Calculated properties

SrSnO<sub>3</sub> (perovskite) (epitaxial (001) film, -2% in-plane biaxial strain, P21/m symmetry) was studied in LDA (remark: not checked against measurements), where its E(strained) − E(stress-free) equals 47.3 meV per formula unit and its mean of the two in-plane principal stresses (tension taken as positive) equals -6.0 GPa.

Within PBEsol, rutile TiO<sub>2</sub> with 2 Ti replaced by Ga and 1 oxygen vacancy in a supercell of 8 formula units (most stable configuration found, (110)-oriented film pseudomorphic on MoO<sub>2</sub>, P1 symmetry) (remark: not checked against measurements; for one orientation of the dopants) is found to have an E(strained) − E(stress-free) of 173.6 meV per formula unit, a mean of the two in-plane principal stresses (tension taken as positive) of -6.1 GPa, an in-plane strain ε<sub>a</sub> imposed through the basal lattice constant (tensile > 0) of 5.48 % and an ε<sub>in</sub>-plane imposed through lattice constant c (tensile strain positive) of -6.56 %.

rutile TiO<sub>2</sub> with 2 Ti replaced by Al and 1 oxygen vacancy in a supercell of 8 formula units (most energetically favorable configuration examined, (101) film with -2% biaxial misfit strain, symmetry P1) was studied in LDA (remark: not checked against measurements), where its E(strained) − E(stress-free) equals 26.3 meV per formula unit and its mean of the two in-plane principal stresses (tension taken as positive) equals -7.4 GPa.

rutile TiO<sub>2</sub> with 2 Ti replaced by Al and 1 oxygen vacancy in a supercell of 16 formula units (most stable candidate in the search, 0% biaxially strained (101) layer with monoclinic Cm symmetry) was studied in PBEsol (remark: not checked against measurements; functionals give different space groups; for one orientation of the dopants), where its E(strained) − E(stress-free) equals 0.0 meV per formula unit and its mean of the two in-plane principal stresses (tension taken as positive) equals 0.0 GPa.